optB86b-vdW predicts that tetragonal Hf3SnO8 (space group I-42m, #121) (remark: doubtful: the cell and its end members may not have kept one structure) has an energy of mixing ΔE_mix (reference states: HfO2 and SnO2, both in space group P42/nmc) of -8.330 meV per atom.